| crystal | space group | case | functional | delay of one stage of the ring [ps] | energy that one stage of the ring takes in a cycle [fJ] |
|---|---|---|---|---|---|
| Pb₂Se₅ | P2₁2₁2 | level: amset-hse06, length: 12, thickness: 3, oxide: 0.7, gates: 2, supply: 0.6, off: -8 | DEVSIM and ngspice, from AMSET on HSE06's bands | 7.5 | 2.66 |